Simulation summary

| compound | space group | system | theory | remark | result |
|---|---|---|---|---|---|
| amorphous indium gallium oxide with an atomic In:Ga ratio of 1:5 | - | defect-free, melt-quenched sample 2 | LAK ΔSCF on r2SCAN geometries | such values missed their lab check; a learned potential made the glass | change in mean BE(O 1s) − mean BE(In 3d) vs. crystalline In<sub>2</sub>O<sub>3</sub> 0.30 eV; avg. O 1s − Ga 2p BE separation shift (sample minus β-Ga<sub>2</sub>O<sub>3</sub> crystal) -0.15 eV |
| Cl on the Ni site at the (011) twin boundary in MnP-type NiSi | - | energetically preferred site, 0.66 nm² of boundary area per solute atom | r2SCAN | - | nearest Ni neighbour distance from the Cl solute 2.17 angstrom; nearest Si neighbour distance from the Cl solute 2.20 angstrom; Q<sub>Bader</sub>(Cl solute) -0.86 e; Cl solute Voronoi volume 15.0 Å³ |
| a-InGaZnO (In:Ga:Zn = 2:1:2) | - | O atom (bonded to 1 In, 1 Ga and 2 Zn; to 1 In and 2 Zn without the defect; 2.63 Å from the defect) at interstitial H (charge -1; as H on metal; nearest metals In at 1.9 Å, In at 2.0 Å, Zn at 3.1 Å, Zn at 3.3 Å and Zn at 3.5 Å) | r2SCAN | not checked against measurements; a learned potential made the glass; usually not the lowest form at this charge; includes a lasting rearrangement of the glass; without the cell's charged background, about 0.2 eV higher per unit of positive charge; with the core hole its sign may differ | initial-state oxygen 1s core-electron binding energy minus its mean value in the film without defects -0.18 eV; defect-induced initial-state shift in the O 1s binding energy of the same atom -0.07 eV |
| a-InGaZnO (In:Ga:Zn = 1:2:1) | - | O atom (bonded to 1 In, 1 Ga and 1 Zn; 3.23 Å from the defect) at an O vacancy (charge +2; the missing O was bonded to 3 In; nearest metals In at 2.3 Å, In at 2.5 Å, In at 2.7 Å, Ga at 3.3 Å and Ga at 3.9 Å) | r2SCAN | such values missed their lab check; a learned potential made the glass | NQCC C_Q for ¹⁷O 5.40 MHz; quadrupolar asymmetry parameter η<sub>Q</sub> 0.47 |
| reaction SiCH3* → CH3* + Si* on Si-terminated TiSi(210) (axes b < c < a) | - | - | optB88-vdW//rev-vdW-DF2 | not checked against measurements | Δ<sub>r</sub>E for separately adsorbed species 0.32 eV |
| strained Si(001)-2x1:Cl (−1.5% in-plane, negative for compression) | - | reaction H2(g) + Cl* → H* + HCl(g) (exchange with a surface group; the two bonds swap partners) at a surface Si atom, 2.29 nm² slab cell | r2SCAN+rVV10 | not checked against measurements | adsorption energy prior to reaction, negative for binding -0.03 eV; energy change on going from the separated reactants to the separated products 0.76 eV; reaction energy to the adsorbed product state, referenced to the separated reactants, before desorption 0.62 eV; E<sub>des</sub> of the gaseous product 0.14 eV |
| amorphous SiO2 with 4.1 OH per nm², carrying the product of O-H* + Ru(dmpd)2 → O-Ru(dmpd)* + Hdmpd | - | reaction Ru(dmpd)* + H2 → RuH* + Hdmpd, 1.45 nm² supercell, gas pressure 10 Pa | transition-state theory on optB88-vdW//r2SCAN+rVV10 | not checked against measurements; a spin crossing wasn't calculated; one patch of a glass that a learned potential made; the precursor's own reaction is doubtful; the product can fall back, so it assumes a further step that takes 1 s; the slab has a lower form | log10 of the site-normalized net reaction rate in s⁻¹ at 150 °C, with competing channels neglected -9.3; log10 of the site-normalized net reaction rate in s⁻¹ at 250 °C, with competing channels neglected -9.6; log10 of the site-normalized net reaction rate in s⁻¹ at 350 °C, with competing channels neglected -9.8; log10 of the site-normalized net reaction rate in s⁻¹ at 450 °C, with competing channels neglected -9.7 |
| m-ZrO<sub>2</sub> (-111) slab in vacuum (P21/c, 5 cation layers) | - | each surface carrying 1 added H<sub>2</sub>O per 44 Å² | PBEsol on r2SCAN+rVV10 geometries | not checked against measurements; sensitive to the arrangement of H | absolute difference in E<sub>vac</sub> between the top and bottom surfaces 0.00 eV |
| one N atom replacing one O atom in amorphous In-Ga-Zn oxide (In:Ga:Zn atomic ratio 5:1:6) | - | 4-fold O site, pre-defect Zn–O distances 1.91/1.93/1.94/1.98 Å | HSE06 (relaxed in HSE06) | a learned potential made the glass; not checked against measurements, and a related check on crystals missed; one site in one model | (0/+) defect level below the bottom of the conduction band 1.18 eV; (−/0) defect level below the bottom of the conduction band 0.83 eV; (−/+) defect level above the top of the valence band 1.21 eV; (0/+) defect level above the top of the valence band 1.03 eV; (−/0) defect level above the top of the valence band 1.39 eV |
| one N atom on free-standing pristine hexagonal bilayer SiO2 | - | - | transition-state theory on HSE06-D3(BJ) on r2SCAN+rVV10 geometries | not checked against measurements; the atom probably desorbs more easily than it passes; rough, by a factor of ten or more; no tunnelling | log10 k (k in s⁻¹) for crossing the sheet's penetration barrier at 25 °C, starting from the landing site 4.0; log10 k (k in s⁻¹) for crossing the sheet's penetration barrier at 400 °C, starting from the landing site 7.9 |
| gas-phase reaction InMe2(dmp) + HF → InMe2F + NMe2Pr | - | dmp: 3-dimethylaminopropyl | PBE0-D3(BJ) | not checked against measurements; the barrier from the reactants' complex may be much higher | apparent enthalpy barrier of the single step at 298 K, relative to infinitely separated reactants 15.7 kJ/mol; activation entropy ΔS‡ at 298 K and 1 bar, elementary step, referenced to the isolated reactants -146 J/(mol K) |
| non-crystalline Ga<sub>2</sub>O<sub>3</sub> | - | O atom (bonded to 3 Ga; 2.24 Å from the defect) at an O vacancy (charge +2; the missing O was bonded to 4 Ga; nearest metals Ga at 2.1 Å, Ga at 2.2 Å, Ga at 2.3 Å, Ga at 2.4 Å and Ga at 3.3 Å) | r2SCAN | such values missed their lab check; a learned potential made the glass; the sign means little, as η is near 1 | NQCC C_Q for ¹⁷O 5.22 MHz; quadrupolar asymmetry parameter η<sub>Q</sub> 0.90 |
| Mo(CO)6 on NH2/NH-covered amorphous Si3N4 (4.3 and 4.3 per nm², respectively) | - | not dissociated, surface concentration 0.86E14 cm-2 | rev-vdW-DF2//r2SCAN+rVV10 | not checked against measurements; one small patch, and a learned potential made the glass; the surface is metastable, as it has a lower form; at best metastable, as a reacted form is lower in r2SCAN+rVV10 | electronic adsorption energy ΔE<sub>ads</sub>, exothermic negative -0.40 eV |
| non-crystalline InGaZnO<sub>4</sub> | - | In atom (bonded to 4 O at 2.03 to 2.09 Å), defect-free, melt-quenched sample 5 | r2SCAN with semicore states | such values missed their lab check, which had only other elements; a learned potential made the glass | ¹¹⁵In NQCC (C_Q) 250 MHz |
| 4H-SiC | - | substitutional boron impurity at the silicon site, at a hexagonal (h) Si lattice site, total spin moment 1 μB in the 0 charge state and 0 μB in the -1 charge state | HISS | such values missed their lab check | ΔE<sub>rel</sub> at q = 0, initial geometry q = -1 0.61 eV; dimensionless Huang–Rhys coupling constant S for the defect relaxing in charge state 0 from its charge -1 geometry 11; effective phonon energy at charge 0, 0/-1 configuration coordinate 49 meV; ΔE<sub>rel</sub> at q = -1, initial geometry q = 0 1.37 eV; dimensionless Huang–Rhys coupling constant S for the defect relaxing in charge state -1 from its charge 0 geometry 18; effective phonon energy at charge -1, 0/-1 configuration coordinate 76 meV |
| cubic ZrN | Fm-3m | substitutional zinc impurity at the zirconium site | r2SCAN | not checked against measurements | E<sub>sol</sub>(Zn), μ_Zn = E<sub>bulk</sub>(Zn), μ_Zr = E<sub>bulk</sub>(Zr) 3.70 eV |
| extra bismuth atom in organosilicate glass (SiCOH) in which every Si bears one methyl group | - | averaged over cells with only the lowest-energy site of each counted | r2SCAN | not checked against measurements; the glass is a bond-switching model | (+/2+) defect level above the top of the valence band 0.51 eV; (0/+) defect level above the top of the valence band 2.24 eV; (−/0) defect level above the top of the valence band 4.59 eV |
| amorphous Ta<sub>2</sub>O<sub>5</sub> with 4.7×10¹⁴ OH/cm² | - | reaction O-[C5H13O2Si]* + MoO2Cl2 → O-MoOCl2(O[C5H13O2Si])* at a full inhibitor layer of trimethoxy(propyl)silane (bound by Si(nPr)(OMe)3 + H* → SiC5H13O2* + CH4O; 1.6 per nm²), lateral cell area: 1.27 nm² | r2SCAN+rVV10 | not checked against measurements; one patch of a glass that a learned potential made; the slab has a lower form | ΔE<sub>TS</sub> (vs. separated reactants) 0.45 eV; E<sub>a</sub> from the adsorbed state 1.43 eV; adsorbed-product state energy with respect to the isolated reactants -0.73 eV |
| elementary step RuO(CH<sub>2</sub>CHCHCH<sub>2</sub>)* + * → Ru(CH<sub>2</sub>CHCHCH<sub>2</sub>)* + O* on Ru(10-11) | - | - | r2SCAN+rVV10//rev-vdW-DF2 | this method puts whole depositions too far uphill | Δ<sub>r</sub>E for separately adsorbed species -0.22 eV |
| zinc-blende BP | - | molybdenum interstitial | HSE06 | a lower state may be missing; this method missed its lab check on levels | zero-phonon transition energy for electron capture by the q = +1 defect 1.27 eV; Franck–Condon shift for electron capture at charge +1 0.15 eV; average vibrational quantum for electron capture by a centre of charge +1 47 meV; lower limit of the Huang-Rhys parameter for electron capture at q = +1 3.2; classical electron capture barrier ΔE<sub>b</sub> (initial charge +1) 2.04 eV; PL peak position for radiative electron capture by the +1 charge state 1.11 eV |
| two-atom system of uncharged K and Ba in free space | - | energies in the center-of-mass system, collision at zero impact parameter, lowest state found | scalar-relativistic ωB97M-V | not checked against measurements | classical turning point at 1000 eV 0.606 angstrom; classical turning point at 3000 eV 0.4156 angstrom |
| the gas-phase dissociation InMe(SiMe3)⁺ → In(SiMe3) + CH3⁺ | - | - | ωB97M-V//ωB97X-D3(BJ) | not checked against measurements | reaction energy for dissociation at 0 K 5.86 eV |
| Gd,Ta-codoped polar orthorhombic ZrO<sub>2</sub> (Pca2₁) with 6.25% Gd and 6.25% Ta on the cation sites | - | zero external stress, one special quasi-random Zr<sub>28</sub>Gd<sub>2</sub>Ta<sub>2</sub>O<sub>64</sub> cell, domain-wall-free switching with interchange of the spacer and polar layers | PBEsol | not checked against measurements | polarization switching barrier 34.1 meV per formula unit; ΔE between final and initial polarization states, E<sub>final</sub> − E<sub>initial</sub>, with dopants kept on their original sites -2.2 meV per formula unit; half the switched polarization along c 53.9 μC cm⁻² |
| a-InGaZnO (In:Ga:Zn = 1:1:4) | - | O atom (bonded to 1 In and 3 Zn; 3.00 Å from the defect) at an O vacancy holding one H (charge +1; as H on metal; the missing O was bonded to 4 Zn; nearest metals Zn at 1.9 Å, Zn at 2.1 Å, Zn at 2.4 Å, Zn at 2.8 Å and Zn at 2.9 Å) | r2SCAN | such values missed their lab check; a learned potential made the glass | NQCC C_Q for ¹⁷O -3.19 MHz; quadrupolar asymmetry parameter η<sub>Q</sub> 0.51 |